Simulation summary

Calculations on Cd-site Cu in wurtzite cadmium selenide [P6<sub>3</sub>mc] with DD-RSH-CAM (remark: a further charge may be stable; this method missed its lab check) yield a q<sub>max</sub> (stable charge states) of 0.00 e and a lowest stable charge state q of -1 e. Calculations on a single-atom N adsorbate on the S face of unsupported Janus 2H MoSSe monolayer with HSE (remark: the same atoms are lower as another defect; not checked against measurements) yield a formation enthalpy of the neutral defect with respect to N<sub>2</sub>(g) of 4.01 eV.